thermal ALD of TiSi2 on Si-terminated C54-TiSi2(111) from Ti(CH3)2Cp2, then SiCl4, then H2, doses: 10 Pa for 2 s then 100 Pa for 10 s then 100 Pa for 10 s, with 5 s purges by a mean-field microkinetic model on rev-vdW-DF2 (worse than guessing on published processes) (remark: this model missed its lab check; the model has no sink for the precursor's carbon, so any that stays limits growth; saturation is unsure, as dense layers rebuild the surface; no growth of TiSi2, with solid C favoured; that may be false, as this functional puts deposition too far uphill) → net Si deposition per ALD cycle at 300 °C 0.00 atoms/nm², net Ti deposition per ALD cycle at 300 °C 0.00 atoms/nm², net Si deposition per ALD cycle at 400 °C 0.00 atoms/nm², net Ti deposition per ALD cycle at 400 °C 0.00 atoms/nm²